optB88-vdW//rev-vdW-DF2 predicts that the elementary step Cu(C$_2$H$_5$)* → Cu(C$_2$H$_4$)* + H* on the Al/Cu-terminated η2-CuAl(001) surface, with cell axes ordered b < c < a (remark: this method puts whole depositions too far uphill) has a reaction energy (each species adsorbed separately) of 0.30 eV.